Calculated properties

PBEsol ΔSCF on r2SCAN+rVV10 geometries run on α-cristobalite SiO₂ (101) with silanol number αOH = 4.9 nm⁻² (single silanols), C atom (in C2H5Cl3Ta; bonded to 2 H, C and Ta) of the adsorbed product of the step O-TaCl4* + BEt3 → O-TaEtCl3* + BEt2Cl (earlier: TaCl5 binds at O-H and loses Cl as HCl), adsorption density 0.61 nm⁻² (remark: its lab check passed, but had no case like this; the product may have lower forms) finished: C 1s core-level binding energy (CLBE, from the surface's pre-adsorption vacuum level, aligned to one measured peak) = 289.73 eV